Computed values

Q: What does r2SCAN+U give for MnClF (Pmn2_1)?
A: The theoretical density is 3.57 g/cm3.

Task: estimate the GGA-PBE result for Cs4CdSb2 (R-3m).
Answer: formation energy from the elements -0.46 eV/atom

Task: estimate the a learned potential (on structures that it relaxed and DFT didn't) result for α-lithium oxide (ion: Li, by: vacancy, directions: 1).
Answer: Li vacancy migration barrier along the lowest-energy path (machine-learning potential) 0.27 eV

Task: estimate the r2SCAN+rVV10 result for LaAcS3 (Pnma).
Answer: total magnetic moment per atom 0.00 μ_B/atom